compound  space group  functional  volume [Å³ per atom]
VCuSi  P-62m  r²SCAN  12.9